First-principles data

an extra La atom in amorphous Y2Si2O7, charge +2, mean over cells' lowest sites by r²SCAN (remark: a learned potential made the glass; charge or spin leaves the guest in some cells) → q_Bader(La) 2.14 e, M_tot 1 Bohr magnetons
amorphous In-Ga-Zn oxide (In:Ga:Zn = 3:1:2), Zn atom (bonded to 5 O; 3.51 Å from the defect) at an O vacancy with one H 2.8 Å away (charge -1; as H on metal; the missing O was bonded to 1 In, 1 Ga and 2 Zn; the metals nearest to the vacant site are Ga at 1.5 Å, In at 1.8 Å, Zn at 2.7 Å, Zn at 2.9 Å and Zn at 3.0 Å) by LAK on r2SCAN geometries (remark: such values missed their lab check; a learned potential made the glass; it may ionize in a larger cell; metals trap two of the electrons, and in HSE06 such forms are almost never as stable as charge +1) → C_Q(⁶⁷Zn) -20.3 MHz
amorphous oxide with a metal composition of In:Ga:Zn = 4:2:3, O atom (neighbours Ga at 1.90 Å (which has 4 O), Zn at 2.06 Å (4 O), In at 2.10 Å (4 O), In at 2.29 Å (5 O); 2.2 Å from the defect) at an O vacancy (charge +2; the missing O was bonded to 2 In, 1 Ga and 1 Zn; nearest metals In at 2.1 Å, Zn at 2.3 Å, Ga at 2.5 Å, In at 2.7 Å and In at 3.4 Å) by r²SCAN (remark: not checked against measurements; a learned potential made the glass; without the cell's charged background, about 0.2 eV higher per unit of positive charge; with the core hole its sign may differ) → initial-state ΔBE(O 1s) vs. the O mean in the defect-free film 0.92 eV, initial-state O 1s core-level shift (CLS) from the same atom's binding energy in the pristine structure 0.73 eV
Si dangling bond (backed by two Si and one O) with added F near the interface of Al-doped HfO2/SiO2 on Si(001), 0.6 Å into the Si from interface 1, the upper (001) face of Si against SiO2 by HISS (remark: one site in one model; shallow levels aren't counted; a lower structure may be missing) → thermodynamically stable charge state across the entire band gap of Si 0.00 e